compound & symmetry & method & electron effective mass m* [m_e] \\
\hline
As1 Mg3 P7 Sr2 & Cm & DFT-LDA & 0.41 \\